Simulation summary

Calculations on GaAl4N2P3 (space group #119) with HISS+SOC yield a computed minimum vertical band gap of 0.959 eV.

Calculations on In2GaAl2P5 (space group #119) with DD-r2SCANH+SOC yield a computed minimum vertical band gap of 2.375 eV.

Calculations on Cd2Sn2As2BiSb (space group #5) (pressurized to 1 GPa) with HSE06 (remark: doubtful: the gap is so narrow that the bands may be crossed or inverted) yield a computed minimum vertical band gap of 0.150 eV.

Calculations on Ag3NbS3Se (space group #160) (in the Ag3VS3Se lattice) with r2SCANh+SOC yield a computed minimum vertical band gap of 2.741 eV.

With r2SCAN+D3(BJ), we obtain for ZrPtSSe3 (space group #6) (in the TiPtSSe3 lattice) a computed minimum vertical band gap of 0.468 eV.

With HSE06, we obtain for CdHgZn2S4 (space group P-42m) a computed minimum vertical band gap of 1.981 eV.

With HSE06, we obtain for LiNaNb2S6 (space group #25) a computed minimum vertical band gap of 1.032 eV.

With DD-PBE0, we obtain for CaCdHgF6 (space group #44) a computed minimum vertical band gap of 6.762 eV.

Calculations on AgIrS2 (space group R-3m) with SCAN yield a computed minimum vertical band gap of 1.389 eV.

Calculations on Zr2CN4 (space group #164) with r²SCAN yield a computed minimum vertical band gap of 2.607 eV.

Calculations on PbHgS2 (space group #156) with HISS yield a computed minimum vertical band gap of 1.601 eV and a harmonic mean of the directional hole effective masses of 0.368 mₑ.

Calculations on Be3ZnS2Se2 (space group #160) (ε_biax = -1.5% in the (0001) plane) with PBEsol yield a computed minimum vertical band gap of 2.505 eV.

With r2SCAN+D3(BJ)-ATM, we obtain for CaV2PdO8 (space group #147) (in the BaV2PdO8 lattice) a computed minimum vertical band gap of 2.242 eV.

With BEEF-vdW, we obtain for ScAl2N3 (space group I-4m2) a computed minimum vertical band gap of 2.630 eV.

With HSE06+D3(BJ), we obtain for SnPtS2TeSe (space group #12) a computed minimum vertical band gap of 1.302 eV.

With HSE06, we obtain for KLaHgBr6 (space group #149) (pressurized to 1 GPa) a computed minimum vertical band gap of 3.414 eV.